DFT results

La₄PtSe₃ (Cmmm, no. 65), +1% uniaxial strain along [010] by DFT-r2SCAN -> density of states within about 0.2 eV of the Fermi level 0.652 states/eV per atom, energy relative to the unstrained cell 0.885 meV/atom, uniaxial stress, positive in tension 1.017 GPa
Ge₂NiTa₂ (C2/m, no. 12) by DFT-r2SCAN -> density of states within about 0.2 eV of the Fermi level 0.219 states/eV per atom